First-principles data

Q: What does the RPA on two polymorphs (on r2SCAN's orbitals) give for Hf2AuN (P6_3/mmc, hexagonal)?
A: The ΔE_RPA (this structure minus the other) is 99 meV per atom.

Task: estimate the the RPA on two polymorphs (on r2SCAN's orbitals) result for B1 InP.
Answer: ΔE_RPA (this structure minus the other) 247 meV per atom

Q: What does the RPA on two polymorphs (on r2SCAN's orbitals) give for rock salt CdS?
A: The ΔE_RPA (this structure minus the other) is 68 meV per atom.